the aqueous equilibrium [As(OH)3] + C2H4O2 ⇌ [As(C2H3O2)(OH)2] + H2O, ligand, in any protonation state: acetate by ωB97M-V/SMD//B3LYP-D4 with no outer waters (remark: not checked against measurements, and ωB97M-V/SMD's mean absolute error on binding constants is 8.1 log units) -> decimal logarithm of the equilibrium constant K at 25 °C -2.8, ΔrG° at 25 °C 16.2 kJ/mol
aqueous equilibrium [TiO(H2O)5]²⁺ + HSO4⁻ + H⁺ ⇌ [Ti(SO4)(H2O)5]²⁺ + H2O, ligand, in any protonation state: sulfate by PBE0-D3(BJ)/SMD//B3LYP-D4 with 12 explicit outer waters (remark: not checked against measurements, and ωB97M-V/SMD's mean absolute error on binding constants is 1.8 log units; a species may have a lower form) -> decimal logarithm of the equilibrium constant K at 25 °C -5.7
the aqueous equilibrium [ReO3(OH)(H2O)] + Cl⁻ + H⁺ ⇌ [ReO3Cl(H2O)2] by PBE0-D3(BJ)/SMD//B3LYP-D4 with 12 explicit outer waters (remark: not checked against measurements, and ωB97M-V/SMD's mean absolute error on binding constants is 1.8 log units; a species may have a lower form) -> decimal logarithm of the equilibrium constant K at 25 °C -5.7
complexation of aqueous Ti(OH)4(H2O)2 by C3H7NO2 to form Ti(C3H6NO2)(OH)3(H2O) plus 2 H2O, ligand, in any protonation state: L-alaninate by ωB97M-V/C-PCM//B3LYP-D4 with no outer waters (remark: not checked against measurements, and ωB97M-V/SMD's mean absolute error on binding constants is 8.1 log units) -> decimal logarithm of the equilibrium constant K at 25 °C 11.2